ordered PbS0.8Se0.2 (Immm), (100)-oriented surface, film thickness 4.3 Å; DFT (PBE); CBM depth below vacuum: 3.15 eV